Crystal  Symmetry  Method  Result
Zr₂Rh₃Si₄  Cmce  r2SCAN  states at the Fermi level per eV per atom of its element (Zr 4d) 0.58; states at the Fermi level per eV per atom of its element (Rh 4d) 0.26; states at the Fermi level per eV per atom of its element (Si 3p) 0.16
CeFe2GeN  Cmcm  r2SCAN  nearest neighbours (Fe–N) 1.88 Å; nearest neighbours (Fe–Ge) 2.46 Å; nearest neighbours (Ce–N) 2.63 Å
Rb₂MnSeS₂  C2/m  r2SCAN+rVV10 shifted to the HSE06 gap  refractive index at long wavelengths 2.44; electronic permittivity 5.96; refractive index at 589 nm 3.03; birefringence at long wavelengths 0.560; birefringence at 589 nm 2.095; onset of direct absorption at 1 per μm 1.14 eV
Li2ThCl8  C2/m  HSE06  calculated least direct gap 4.13 eV; calculated band gap with spin-orbit coupling 3.99 eV; calculated least direct gap with spin-orbit coupling 4.12 eV
PdSiSeS₂  C2/m  r2SCAN+rVV10  bulk modulus 28 GPa
Lu₂NBr₃  C2/m  r2SCAN+rVV10  electron mass within layers 1.2 m_e; electron density of states mass 1.4 m_e; effective density of conduction states at 300 K 4.3e+19 per cm³; distance to the next conduction band 1.31 eV; hole mass 3.1 m_e; hole mass within layers 2.1 m_e
BaCa3F8  Pm-3m  r2SCAN  gap slope with pressure 40.2 meV/GPa; calculated gap slope with log volume -3.20 eV; calculated least direct gap slope with log volume -4.83 eV; hydrostatic bulk modulus 79.6 GPa
La₂Mo₂N₅  P4/mmm  r2SCAN  shear modulus 104 GPa; Young's modulus 266 GPa; Poisson ratio 0.28; density 7.34 g/cm³; hydrostatic bulk modulus 194 GPa; universal anisotropy index 0.53